LAK ΔSCF on r2SCAN geometries run on amorphous In₂O₃, In atom (with a share of the trapped electrons; neighbours O at 2.10, 2.11, 2.21 and 2.32 Å; nearest metal In at 2.96 Å; 1.51 Å from the defect) at an O vacancy (charge 0; the missing O was bonded to 3 In; nearest metals In at 1.5 Å, In at 2.0 Å, In at 2.3 Å, In at 3.4 Å and In at 3.6 Å) (remark: not checked against measurements; a learned potential made the glass; it may ionize in a larger cell) finished: E_B(In 3d) − ⟨E_B(In 3d, defect-free film)⟩ = -0.55 eV
BEEF-vdW on rev-vdW-DF2 geometries run on Ru(0001) (clean surface), ordered monolayer of the phosphonic acid C11H26NO3P (R-PO(OH)2 → RPO3H* + ½ H2, R = 11-aminoundecyl), 4.54 molecules per nm², 2 per cell (remark: this kind of calculation missed its lab check; such changes were mostly too negative) finished: ΔWF upon coating = -2.76 eV
ωB97M-V/SMD//B3LYP-D4 with no outer waters run on [VF₂(H₂O)₄](aq), octahedral, quartet finished: HOMO eigenvalue = -6.587 eV, energy of the lowest unoccupied molecular orbital (which may be diffuse) = 0.538 eV, Gibbs energy of solvation in a continuum solvent = -250.5 kJ/mol, dipole moment μ = 16.13 D
HSE06 run on InGaZnO₄ [P2/m, No. 10], V_{Ga}-N_{O} associate, with its cations ordered, in its lowest form at each charge (remark: the pair may not be bound; the supercell may bias an open shell's anisotropy; not checked against measurements) finished: E_f(strained) − E_f(unstrained) for q = -3 at E_F = E_VBM, hydrostatic ΔV/V_0 = -1.5% = 130 meV, E_f(strained) − E_f(unstrained) for q = -3 at E_F = E_VBM, hydrostatic ΔV/V_0 = +1.5% = -167 meV, change in defect formation energy at -2% biaxial strain in the (001) plane for charge state -3, with the Fermi level at the VBM = 516 meV, change in defect formation energy at +2% biaxial strain in the (001) plane for charge state -3, with the Fermi level at the VBM = -609 meV, strain-induced shift in formation energy for charge state q = -3 with E_F at the valence band maximum, uniaxial stress along [100], ε = -1% = 41 meV, strain-induced shift in formation energy for charge state q = -3 with E_F at the valence band maximum, uniaxial stress along [100], ε = +1% = -49 meV
ωB97M-V//ωB97X-D3(BJ) run on the gas-phase reaction Ru(dmbd)(CO)2 + SiH3NHSiH3 → RuH(N(SiH3)2)(dmbd)(CO)2, second reactant: a molecular model of an imide bridge; surface modeled: silicon nitride; dmbd: 2,3-dimethylbutadiene (remark: not checked against measurements; the new group bends back onto the metal, which a surface may not allow) finished: ΔH_r(T = 298 K) = -15.7 kJ/mol, reaction Gibbs energy Δ_rG at 100 °C and 1 bar = 60.6 kJ/mol, reaction Gibbs energy Δ_rG at 200 °C and 1 bar = 80.9 kJ/mol, reaction Gibbs energy Δ_rG at 300 °C and 1 bar = 101.0 kJ/mol, reaction Gibbs energy Δ_rG at 400 °C and 1 bar = 120.8 kJ/mol
ωB97M-V without VV10//ωB97X-D3(BJ) run on gaseous SiHFCl, name: chlorofluorosilyl radical (remark: not checked against measurements) finished: rotationally averaged electronic polarisability in the static limit = 6.41 Å^3
ωB97M-V/SMD//B3LYP-D4 run on second transition state in the aqueous cleavage of the Si-N bond of SiF2-NH in the ring SiF2NH(SiH2NH)2 (a cluster model of silicon nitride) by acid hydrolysis with H3O⁺, 3 further explicit waters, etchant at 1 mol/L, associative path; at this point: H transfer finished: Wiberg index of the scissile Si–N bond to the leaving group = 0.71, IAO charge on the central Si atom = 1.89 e, IAO charge on the leaving N = -1.18 e
r2SCAN + Boltzmann transport with a constant mean free path run on La₂Pd₂Pb [P4/mbm, No. 127], r2SCAN structure (remark: not checked against measurements) finished: relative resistivity change in a transverse magnetic field (orbital effect, averaged over three axes, B times mean free path of 100 T nm) = 2.1 %, relative resistivity change in a transverse magnetic field (orbital effect, averaged over three axes, B times mean free path of 1000 T nm) = 47 %, longitudinal orbital magnetoresistance Δρ/ρ at Bℓ = 100 T nm, averaged over three axes = 0.79 %, longitudinal orbital magnetoresistance Δρ/ρ at Bℓ = 1000 T nm, averaged over three axes = 8.8 %
transition-state theory on ωB97M-V//r2SCAN+rVV10 run on a-Si₃N₄ with an areal density of 4.3 per nm² for NH₂ and 4.3 per nm² for NH, reaction [C2H2N3]* + HfCp(NMe2)3 → NMe2* + [C2H2N3]Hf(C5H5)(NMe2)2 (HfCp(NMe2)3 = (cyclopentadienyl)tris(dimethylamido)hafnium) at a full inhibitor layer of 1,2,4-triazole (bound by triazole + NH2* → C2H2N3* + NH3; 3.4 per nm²), less one molecule per cell,, 1.16 nm² cell, gas at 10 Pa (remark: not checked against measurements; a lower path may exist; its edge-sharing tetrahedra may be unusually reactive; one patch of a glass that a learned potential made; the slab has a lower form; with estimated vibrations) finished: log k (base 10, k in s⁻¹) for the surface reaction from the adsorbed state at 250 °C = -10.9
r2SCAN-D4//ωB97X-D3(BJ) run on the gas-phase dissociative electron attachment e⁻ + Hf(NHMe)4 → Hf(NHMe)3⁻ + NHMe (remark: not checked against measurements) finished: thermodynamic threshold energy at 0 K = 3.92 eV
PBEsol run on W substituting for Al at the Σ3 (112)[11̄0] symmetric tilt grain boundary in RhAl with the CsCl structure, one solute atom per 0.87 nm² (remark: not checked against measurements) finished: lowest segregation energy, referenced to a substitutional site in bulk RhAl (negative values favour segregation) = -0.91 eV
r2SCAN run on cubic zinc-blende GaN with 4.17% of the cations substituted by Ca and 2.08% by Ta, stress-free, one quasi-random Ga45Ca2TaN48 cell (remark: not checked against measurements) finished: total energy relative to the wurtzite structure = 31.1 meV per formula unit
HSE06 on r2SCAN geometries run on 3C-SiC crystal (F-43m) with 1.5×10²¹ bismuth atoms per cubic centimeter incorporated on 3.12% of its carbon sites, periodic array of neutral dopants, at the undoped r2SCAN lattice, no spin-orbit coupling (remark: not checked against measurements) finished: ΔE_C on doping (host-core aligned) = -0.165 eV, CBM spectral weight = 96 %, atom-projected weight of Bi at the conduction band edge E_C = 3.7 %
r2SCAN run on 4H-SiC (P63mc) with Ga on 1.56% of the Si sites (7.6×10²⁰ cm⁻³), periodic array of neutral dopants, site beside 4 C (hexagonal), at the undoped r2SCAN lattice, site symmetry 3m, no spin-orbit coupling (remark: not checked against measurements; another form is close in energy, and other methods may prefer it) finished: doped-to-undoped band velocity ratio at the Fermi surface, corrected for supercell band folding = 0.93, band-unfolding weight on the Fermi surface = 74 %, projection of the band onto Ga atoms at the Fermi surface = 4.7 %, projected weight of the undoped band on the atom to be replaced, at the Fermi surface = 0.4 %
ωB97M-V/SMD//B3LYP-D4 with no outer waters run on [Hf(HO₂)₂(O₂)(OH)₂]²⁻ in aqueous solution, distorted pentagonal bipyramidal, singlet, ligand bound by 4 O and 1 OH, protonated at O and coordinated O; ligand, in any protonation state: peroxide finished: q_IAO(Hf) = 1.62 e, mean intrinsic atomic orbital (IAO) charge per HO₂ ligand = -0.64 e, total IAO charge on coordinated O₂ = -1.22 e, mean partial charge per coordinated hydroxide in the intrinsic atomic orbital basis = -0.56 e, q_IAO(most positive H) = 0.421 e
r2SCAN+rVV10 run on zinc-blende InAs [F-43m], K on In's site finished: d_NN(K–As) at q = 0 = 3.00 Å, magnitude of the K displacement from its lattice site for defect charge 0 = 1.47 Å
PBEsol + Landauer transport run on the bcc V(110) / fcc Cu(111) junction, listed from the bottom up, matched at 5:6 surface cells, strained by up to 1.9%, each crystal's close-packed rows turned from the last one's by 19° (remark: the same calculation in r2SCAN missed its lab check; an idealized interface; its magnetic state is unsure) finished: spin-up RA product = 1.70 fΩ m², RA_↓ = 1.70 fΩ m²
rev-vdW-DF2//r2SCAN+rVV10 run on adsorbate-free amorphous HfO₂, etch step (*Br)2(*O)2HfBr2 → the surface without it + HfBr4(g) (HfBr4 leaving; once the site has reacted with 4 HBr), 1.19 nm² cell (remark: not checked against measurements; a lower path may exist; it's only for a move to another site; one patch of a glass that a learned potential made; other bonds change too; the saddle may be that of another motion) finished: max_(i<j) (E_j − E_i) along the reaction path, including desorption = 2.16 eV
HSE06 run on N vacancy near the interface of Al₀.₂₅Ga₀.₇₅N strained in-plane to the GaN(0001) lattice, 6.0 Å into the Al0.25Ga0.75N from interface 1, the Ga face, (0001), of GaN against Al0.25Ga0.75N, at a site bonded to 1 Al + 3 Ga (remark: one site in one model; one charge is only metastable; this method missed its lab check) finished: energy of the +1/0 transition level relative to the valence-band edge of GaN = 3.26 eV, conduction band minimum of GaN minus the (+1/0) charge transition level = -0.05 eV, energy of the +1/0 transition level relative to the valence-band edge of Al₀.₂₅Ga₀.₇₅N = 3.42 eV, conduction band minimum of Al₀.₂₅Ga₀.₇₅N minus the (+1/0) charge transition level = 0.30 eV, energy of the 0/-1 transition level relative to the valence-band edge of GaN = 3.42 eV, conduction band minimum of GaN minus the (0/-1) charge transition level = -0.21 eV
transition-state theory on optB88-vdW//r2SCAN+rVV10 run on hydroxylated monoclinic ZrO2(-111), with 4.5 bridging OH per nm², reaction O-H* + Ru(EtCp)2 → O-Ru(EtCp)* + EtCpH (Ru(EtCp)2 = bis(ethylcyclopentadienyl)ruthenium) at a full inhibitor layer of (dimethylamino)trimethylsilane (bound by SiMe3(NMe2) + H* → SiC3H9* + C2H7N; 3.0 per nm²), 1.33 nm² cell, gas at 10 Pa (remark: not checked against measurements; from a constrained structure, not a true saddle; the final products' energy is unknown; with estimated vibrations) finished: log10 of the net rate per site in s⁻¹ at 150 °C, ignoring competing reactions = -63.2, log10 of the net rate per site in s⁻¹ at 250 °C, ignoring competing reactions = -51.5, log10 of the net rate per site in s⁻¹ at 350 °C, ignoring competing reactions = -43.5
r2SCAN on HSE06 geometries run on 4H-SiC [P6₃mc, No. 186], N_{C}-F_{C} associate, 4H polytype, charge +1, spin 1/2, on the hexagonal site of C and the quasi-cubic site of C, about C1 symmetry, nucleus: N with 4 Si at 1.83 to 1.94 Å, part of the defect, 3.95 Å from the atom with the most spin (remark: this charge is never the stable one) finished: ¹⁴N NQCC = -1.12 MHz, Voronoi spin population of the atom = 0.002 electrons
RPBE-D3//r2SCAN+rVV10 run on GeH₄ adsorbed on a freestanding MoS₂ monolayer with one S vacancy per 16 top-layer S sites, coverage 0.72 per nm², intact (remark: not checked against measurements) finished: adsorption energy, defined as E(adsorbate/surface) − E(surface) − E(free adsorbate) = -0.27 eV
r2SCAN + defect scattering theory run on NbSi₂ [P6₂22, No. 180] (remark: not checked against measurements; this defect holds the excess only below a site fraction of about 3e-14 at 400 °C) finished: dilute-limit residual resistivity increase per at.% of excess Nb, off-stoichiometry accommodated by vacancies on the Si sublattice = 162 μΩ-cm
r2SCAN run on MgO [Fm-3m], Be on Mg's site, neutral, Be relaxed off the site finished: off-center displacement of Be = 0.56 Å
transition-state theory on rev-vdW-DF2//r2SCAN+rVV10 run on amorphous Al₂O₃ with 7.2 OH/nm², reaction Hthd → thd* + H* (by O-H scission; Hthd = 2,2,6,6-tetramethyl-3,5-heptanedione (enol)), 2.22 nm² cell, gas at 10 Pa (remark: this method missed its lab check on sticking probabilities; one patch of a glass that a learned potential made; the product can fall back, so it assumes a further step that takes 1 s; the slab has a lower form; with estimated vibrations) finished: log10 of the net rate per site in s⁻¹ at 150 °C, ignoring competing reactions = -11.6, log10 of the net rate per site in s⁻¹ at 250 °C, ignoring competing reactions = -12.4, log10 of the net rate per site in s⁻¹ at 350 °C, ignoring competing reactions = -12.9, log10 of the net rate per site in s⁻¹ at 450 °C, ignoring competing reactions = -13.3
ωB97M-V//ωB97X-D3(BJ) run on dissociative electron capture by gaseous RhO₂ to give RhO⁻ and atomic oxygen (remark: not checked against measurements; unsure, as CCSD(T) disagrees) finished: thermodynamic threshold energy at 0 K = 2.54 eV
scalar-relativistic r2SCAN run on isolated neutral Na–Os atom pair, lowest electronic state found, head-on collision, by centre-of-mass energy (remark: not checked against measurements) finished: internuclear separation at closest approach for E = 300 eV = 0.751 Å, internuclear separation at closest approach for E = 1000 eV = 0.532 Å, internuclear separation at closest approach for E = 3000 eV = 0.3662 Å
HISS run on an interstitial N2 molecule in amorphous In-Ga oxide (In:Ga = 3:1), Fermi level at the conduction band minimum, against N2 gas (remark: a learned potential made the glass; not checked against measurements; without dispersion) finished: standard deviation among sites neighboring voids of the formation energy of the defect with charge 0 = 0.24 eV
r2SCAN on HSE06 geometries run on Si, Yᵢ, charge 0, spin 3/2, about Td symmetry, nucleus: Si with 4 Si at 2.35 Å, 9.73 Å from the atom with the most spin, mean of 12 alike (remark: the ground state is unsure; probably depends on the cell's size; the isotropic part lacks core polarization) finished: ²⁹Si Fermi contact term = -3.86 MHz, silicon-29 dipolar hyperfine coupling constant (A∥ − A_iso)/2 = -0.07 MHz
HSE06 run on O substituting for N in a stack of amorphous ZrO₂ sandwiched between TiN(001) electrodes, 4.2 Å inside the electrode from interface 1, at a site bonded to 6 Ti, 8.6×10¹³ per cm² (remark: one site in one model; far spins add noise; not checked against measurements) finished: formation energy with E_F at the electrode Fermi level, relative to O₂ and N₂ molecules = -1.66 eV
HSE06 run on O vacancy with added F near the amorphous SiO₂/amorphous InGaZnO₄ interface (model 2), 0.5 Å into the amorphous InGaZnO4 from interface 2 (remark: one site in one model) finished: net spin magnetic moment in charge state +1 = 0.00 Bohr magnetons, shortest bond length of the F atom, to Si, charge state +1 = 1.612 Å, IAO-based partial atomic charge on F at total charge +1 = -0.50 e
r2SCAN+rVV10 run on Ir/Ir(111), single adatom at an A-type step with alternating Ir and Sn edge atoms (remark: this method missed its lab check on metal adatoms; the added element's arrangement is assumed; one such structure, met by chance) finished: adsorption energy relative to the gas-phase atom after incorporation into or restructuring of the surface = -8.023 eV